## 3R-MoS2, iron incorporated on the molybdenum sublattice (FeMo)
r²SCAN+rVV10 with HSE06 band edges results
remark: this method missed its lab check on levels
no-phonon line energy for electron trapping by the defect in charge state 0: 0.77 eV
Franck–Condon shift for electron capture at charge 0: 0.08 eV
avg. phonon energy (e⁻ capture at q = 0): 28 meV
lower bound on the electron–phonon coupling strength (Huang–Rhys S) for electron capture at defect charge 0: 3.0
classical energy barrier to non-radiative electron capture by the defect in charge state 0: 1.39 eV
FWHM at 300 K of the luminescence from electron capture by a centre of charge 0: 0.16 eV

## CH3CHCHC* dissociation into CH2CHCHC* and H* on the Si-terminated C49-TiSi2(021) surface (a < c < b)
r²SCAN+rVV10//rev-vdW-DF2 results
remark: not checked against measurements
ΔrE for separately adsorbed species: -0.08 eV